Calculated properties

When an In atom (bonded to 6 O at 2.08 to 2.45 Å) in amorphous mixed oxide of indium, gallium and zinc in the atomic proportions 2:1:2 (pristine, quenched model 1) is calculated with r2SCAN with semicore states (remark: such values missed their lab check, which had only other elements; a learned potential made the glass), the quadrupole coupling constant C_Q of ¹¹⁵In is 210 MHz.